DFT results

SnSi3CGe3 in R3m by GFN1-xTB (tight binding) => volume 20.3 Å³ per atom
ScInN2 in R-3m, +1% biaxial strain in the (11-20) plane by PET-OMat-S (machine-learned potential) => volume 12.5 Å³ per atom